Calculated properties

formula  space group  case  method  result
Na3LuBr6  C2, No. 5  ion: Bi3+  r2SCAN with spin-orbit coupling, ΔSCF scaled to measurement  energy of Bi³⁺'s A band in absorption 3.30 eV; energy of Bi³⁺'s emission 3.00 eV
Rb3LuBr6  P21/c, No. 14  -  r2SCAN with spin-orbit coupling, ΔSCF scaled to measurement  energy of Bi³⁺'s A band in absorption 3.25 eV